DFT results

HSE run on amorphous Si42.86N57.14, C in an interstitial position (C_i) (remark: this method missed its lab check in oxides; a learned potential made the glass; only 2 of 6 sites gave a value) finished: std. dev. over sites, vertical level vs. VBM, -3 → -2 = 0.29 eV